Calculated properties

DFT-LDA predicts that cubic PbTiO3 (Pm-3m) has a formation energy from the elements of -2.67 eV atom⁻¹. Experimentally, PbTiO3 (distorted CaTiO3 type, P4mm) has a formation enthalpy of -286.5 kcal/mol, or -2.485 eV/atom (298 K).
PET-OMat-S (machine-learned potential) predicts that MgPbSSe (R3m) has a formation energy from the elements of -0.89 eV atom⁻¹.
GGA-PBE predicts that Cd2AlO4 (Fd-3m) has a formation energy from the elements of -1.45 eV atom⁻¹.
SevenNet-0 (machine-learned potential) predicts that ordered Ga$_{0.125}$Al$_{0.875}$N (Pmm2) has a formation energy from the elements of -1.33 eV atom⁻¹.
GGA-PBEsol predicts that Sr$_2$NbTiO$_6$ (I4/m) has a formation energy from the elements of -3.14 eV atom⁻¹.
PET-OMat-S+D3(BJ) (machine-learned potential) gives iridarsenite (iridium diarsenide) a formation energy from the elements of -0.48 eV atom⁻¹.
DFT-LDA gives ordered Ta$_{0.5}$Nb$_{0.5}$I$_4$ (P422) (remark: doubtful: it includes the strain energy of another functional's geometry) a formation energy from the elements of -0.76 eV atom⁻¹.
GGA-PBE predicts that Sc$_2$RuFeO$_6$ (R3) has a formation energy from the elements of -2.23 eV atom⁻¹.
AM05 gives Pb$_3$C$_2$Ge (P3m1) (remark: doubtful: it includes the strain energy of another functional's geometry) a formation energy from the elements of 1.23 eV atom⁻¹.
GGA-PBEsol gives MnZnTe2 (Pnnm) (remark: doubtful: it includes the strain energy of another functional's geometry) a formation energy from the elements of -0.03 eV atom⁻¹.
GGA-PBEsol gives WCoGe$_2$Si$_2$ (P4/mmm) a formation energy from the elements of -0.13 eV atom⁻¹.
PBE+D3(BJ) predicts that ordered InSe$_{0.5}$S$_{0.5}$ (P6$_3$mc) has a formation energy from the elements of -0.52 eV atom⁻¹.
MACE-MPA-0 (machine-learned potential) predicts that ScAl$_2$P$_3$ (P$\bar{6}$m2) has a formation energy from the elements of -0.68 eV atom⁻¹.
PET-OMat-S (machine-learned potential) predicts that LiY$_2$ZnIn$_2$ (P$\bar{6}$m2) has a formation energy from the elements of -0.41 eV atom⁻¹.
SevenNet-l3i5 (machine-learned potential) predicts that K$_4$ZnP$_2$ (R$\bar{3}$m) has a formation energy from the elements of -0.44 eV atom⁻¹.
AM05 gives LiAu6Cd (P4/mmm) a formation energy from the elements of -0.22 eV atom⁻¹.
GGA-PBEsol gives Hf$_2$WSiO$_8$ (R3m) a formation energy from the elements of -2.63 eV atom⁻¹.
PBE+U predicts that Gd$_2$Cu$_3$Ga$_5$ (Ibam) has a formation energy from the elements of -0.47 eV atom⁻¹.
MS2 gives cubic indium digermanate (remark: doubtful: it includes the strain energy of another functional's geometry) a formation energy from the elements of -1.70 eV atom⁻¹.
WC predicts that KNaO (F$\bar{4}$3m) has a formation energy from the elements of -1.19 eV atom⁻¹.
SevenNet-0 (machine-learned potential) predicts that NbZrTi$_2$O$_8$ (Imm2) has a formation energy from the elements of -2.97 eV atom⁻¹.
DFT-LDA predicts that ordered W$_{0.5}$Mo$_{0.5}$Se$_{0.25}$S$_{0.25}$Te$_{1.5}$ (Pm) (remark: doubtful: it includes the strain energy of another functional's geometry) has a formation energy from the elements of -0.34 eV atom⁻¹.
r²SCAN gives Zn4GeSiO8 (I-4) (remark: doubtful: it includes the strain energy of another functional's geometry) a formation energy from the elements of -2.01 eV atom⁻¹.
r²SCAN gives YGaAl6O12 (P1) a formation energy from the elements of -3.14 eV atom⁻¹.
DFT-LDA predicts that VCuI2F (C2/m) (remark: doubtful: it includes the strain energy of another functional's geometry) has a formation energy from the elements of -0.85 eV atom⁻¹.
GGA-PBE predicts that PdPtSi2 (Pmc21) has a formation energy from the elements of -0.60 eV atom⁻¹.
GGA-PBE gives GeTi$_2$O$_4$ (Fd$\bar{3}$m) a formation energy from the elements of -2.20 eV atom⁻¹.
GGA-PBE predicts that La$_2$YLuO$_6$ (Pm) has a formation energy from the elements of -3.49 eV atom⁻¹.
GGA-PBEsol predicts that Cd$_2$Ge$_2$N$_3$Br$_3$ (R3) has a formation energy from the elements of -0.10 eV atom⁻¹.
rSCAN gives In$_5$GaP$_3$As$_3$ (Cm) (remark: doubtful: it includes the strain energy of another functional's geometry) a formation energy from the elements of -0.39 eV atom⁻¹.
PET-OMat-S (machine-learned potential) predicts that MnPtNi$_2$ (R$\bar{3}$m) (remark: not the ground state) has a formation energy from the elements of -0.02 eV atom⁻¹.
PBE+U gives Rb2EuTl7 (Cmcm) a formation energy from the elements of -0.15 eV atom⁻¹.